DFT results

r²SCAN+rVV10 run on NaLiBe2N2 (P-1) finished: K0 = 89 GPa
LDA against the same mixture run on Hf2W2SiH5 (P4/nmm), compare: mixture finished: energy above the competing phase assemblage in the local-density approximation = 5 meV atom⁻¹
PBE run on Y4OsBr4 (C2/c), without spin polarization finished: calculated E_gap = 0.7 eV
r2SCAN run on Lu2Ti2O5Se2 (I4/mmm) finished: magnetic moment = 0.0 μB/atom
r2SCAN run on SrCdGeS4 (Ama2) finished: mass density = 3.83 g/cm3, decomposition energy ΔEd (compound minus competing phases) = -30 meV atom⁻¹, E_coh = 3.82 eV/atom [expt.: density 3.908 g/cm³ (orthorhombic, X-ray density)]
r²SCAN+rVV10 run on Ag2MnO2 (R-3m) finished: V/N = 13 Å³ per atom
r²SCAN+rVV10 run on ZnMnO2(OH)2 (Pm) finished: mass density = 4.44 g/cm3, decomposition energy ΔEd (compound minus competing phases) = 59 meV atom⁻¹, E_coh = 4.21 eV/atom
r2SCAN run on LiEuGaS3 (Cmcm) (remark: the magnetic order is undecided) finished: site magnetic moment (max.) = 6.85 μ_B, saturation magnetic polarisation Js = 0.66 T, Fermi-level spin polarization magnitude = 90 %, energy of the lowest non-ferromagnetic order relative to the ferromagnetic state = 1 meV per magnetic atom
r2SCAN run on Y2ScBC3 (Cmcm) finished: mass density = 4.50 g/cm3, decomposition energy ΔEd (compound minus competing phases) = 43 meV atom⁻¹, E_coh = 6.47 eV/atom, total density of states (TDOS) at EF = 0.078 per eV per atom
the learned potential PET-MAD, at its own relaxed structure and not DFT's run on NaRh2H7 (Cmmm) finished: volume after relaxation with a machine-learning potential only = 7.91 Å³ per atom, formation energy of the structure optimised solely with a machine-learnt potential = -0.101 eV/atom, energy relative to competing phases after MLIP-only relaxation = 58 meV atom⁻¹
diffusion Monte Carlo on cohesion (with LDA's fixed nodes, against r²SCAN) run on antimony(V) oxide (Sb2O5) (C2/c) finished: cohesive energy correction ΔE_coh from diffusion quantum Monte Carlo = 0.11 eV/atom
r2SCAN run on Li2Ge2Se5 (C2) finished: QTAIM atomic charge q(Se) = -0.77 e
HSE06 run on BaCaMo2O8 (P2/c) finished: V/N = 15 Å³ per atom
G0W0 from r²SCAN, before the exciton run on Ba3Hf2SnO9 (P-3m1) finished: calculated G0W0 band gap without excitonic effects = 6.55 eV
PBE run on TaBi (P-3m1) finished: formation energy per atom = 0.2 eV/atom
r²SCAN+rVV10 run on strontium metasilicate (SrSiO3) (Pbcm) finished: mass density = 4.34 g/cm3, E_coh = 6.32 eV/atom [expt.: SrSiO3 (hexagonal SrSiO3): density 3.65 g/cm³ (single crystal)]
r2SCAN run on Ca3Mn2FeGe3 (Cmme) finished: calculated E_gap = 0.2 eV
r2SCAN run on CsBaTa2S6 (P-6) finished: formation energy per atom = -1.6 eV/atom
PBE run on LuCu5S4 (C2/c) finished: mass density = 6.11 g/cm3, decomposition energy ΔEd (compound minus competing phases) = 35 meV atom⁻¹, E_coh = 4.00 eV/atom [expt.: LuCu5S4 (hexagonal Cu5RTe4 type): density 5.6 g/cm³ (X-ray density)]
r²SCAN linear response, Monte Carlo run on CoPd2 (Immm), transition: Curie finished: Curie temperature from linear-response exchange parameters = 883 K
r²SCAN+rVV10 run on RbBi2CuTe2Se2 (Cmcm) finished: V/N = 31 Å³ per atom
HSE06 run on PbPoS3 (Pnma) finished: calculated minimum vertical gap between the valence and conduction bands = 1.39 eV
r2SCAN run on W2CoOsB2 (Pmc2_1) finished: mass density = 16.04 g/cm3, decomposition energy ΔEd (compound minus competing phases) = 145 meV atom⁻¹, E_coh = 7.07 eV/atom, total density of states (TDOS) at EF = 0.38 per eV per atom
r2SCAN run on NaY(PO4)F (C2/m) finished: mass density = 3.90 g/cm3, decomposition energy ΔEd (compound minus competing phases) = 2 meV atom⁻¹, E_coh = 5.81 eV/atom